DFT results

Task: estimate the r2SCAN+rVV10 result for trigonal Y4GeTe4 [P-3m1].
Answer: E_form -1.52 eV/atom